## hydroxylated monoclinic ZrO2(-111), with 4.5 bridging OH per nm², surface Zr atom (bonded to 6 O, and to S of the adsorbate; 1.8 Å below the adsorbate-free surface's top heavy atom; one of 2 alike) beside reacted H2S (split into SH (on Zr) and H (on O)), coverage 0.75 per nm²
r2SCAN+rVV10 results
remark: other products may be lower
shortest bond length Zr-O: 2.06 Å
longest bond length Zr-O: 2.22 Å
bond length Zr-S (to the adsorbate): 2.78 Å